Simulation summary

With rev-vdW-DF2, we obtain for monoclinic Ge4SSe2Te (space group Pm) (+4.5% uniaxial strain along [001], other dimensions held) a calculated E_g of 0.53 eV.
Calculations on tetragonal Li2BiNbSe6 (space group P4/m) (at 0.5 GPa) with DFT (PBE) yield an electronic density of states near the Fermi level (within about 0.2 eV) of 0.344 states/eV per atom.
With DFT-LDA, we obtain for trigonal AlB5N3P3 (space group P3m1) an electronic density of states near the Fermi level (within about 0.4 eV) of 0.105 states/eV per atom.
Calculations on hexagonal HfSiC2 (space group P63mc) with PET-OMat-S (machine-learned potential) yield an average volume per atom of 13.4 Å3/atom.
Calculations on monoclinic CrVS4 (space group P2/m) (+1% biaxial strain in the (001) plane) with PBE+D3(BJ) yield a distance from vanadium to the furthest atom in its first coordination sphere of 2.346 Å and a perpendicular strain ε_⊥ along the (001) normal of -0.953 %.
Calculations on orthorhombic In2Al2N3P (space group Pmm2) with DFT-LDA yield an average volume per atom of 14.5 Å3/atom.
Calculations on rhombohedral Zr5SiN8 (space group R-3m) with PET-OMAD-S (machine-learned potential) yield a lowest ω_opt(Γ) (< 0 if imaginary) of -124.4 cm^-1.
Calculations on orthorhombic TaWMo2 (space group Cmm2) with DFT (PBE) yield an electronic density of states near the Fermi level (within about 0.2 eV) of 0.433 states/eV per atom and a Fermi-surface average of v_F of 7.072 10⁵ m/s.
Calculations on hexagonal Cu5Ta3 (space group P-6m2) with DFT (PBEsol) yield an average volume per atom of 14.4 Å3/atom.
With DFT (PBEsol), we obtain for hexagonal RuTiCN (space group P63mc) (at 6 GPa) an average volume per atom of 9.8 Å3/atom.
With DFT (PBEsol), we obtain for L12 PdFe3 (space group Pm-3m) a lowest ω_opt(Γ) (< 0 if imaginary) of 148.3 cm^-1.
Calculations on monoclinic CoPdNi2Si8 (space group Cm) with DFT (PBEsol) yield an average volume per atom of 13.5 Å3/atom.